| crystal | space group | system | functional | calculated min. direct gap [eV] |
|---|---|---|---|---|
| C14H14N4O6 | P-1 | at 0.5 GPa | DD-RSH-CAM | 6.019 |